SnAl<sub>2</sub>ZnP<sub>4</sub> (I-42m); DFT-r2SCAN; formation energy per atom: -0.51 eV/atom
Ti<sub>2</sub>CsOTe<sub>2</sub> (P4/mmm); r2SCAN+rVV10; formation energy per atom: -1.72 eV/atom
Zn15Hf16RuO48 (R3); DFT-HSE06; formation energy per atom: -2.70 eV/atom
MgPt2 (Fd-3m); DFT-r2SCAN; formation energy per atom: -0.58 eV/atom
Nd8PoO3(AsO4)7F (P1); DFT-r2SCAN; formation energy per atom: -2.54 eV/atom
Cu<sub>11</sub>O<sub>3</sub> (Cmme); DFT-r2SCAN; formation energy per atom: -0.28 eV/atom
Th<sub>3</sub>Y<sub>4</sub>NaAs<sub>6</sub>Te<sub>2</sub> (R-3m); DFT-r2SCAN; formation energy per atom: -1.67 eV/atom
Sc<sub>5</sub>Te<sub>4</sub>Se<sub>4</sub> (P2/m); r2SCAN+rVV10; formation energy per atom: -1.55 eV/atom
WFeAl2Si2 (F222); DFT-r2SCAN; formation energy per atom: -0.16 eV/atom
Ag<sub>9</sub>Li<sub>4</sub>Te<sub>2</sub> (P-3); DFT-r2SCAN; formation energy per atom: -0.32 eV/atom
Mg<sub>22</sub>Li<sub>2</sub>N<sub>7</sub>F<sub>25</sub> (Pmm2); r2SCAN+rVV10; formation energy per atom: -2.89 eV/atom
BiBa<sub>3</sub>I<sub>3</sub> (I4<sub>1</sub>32); r2SCAN+rVV10; formation energy per atom: -1.78 eV/atom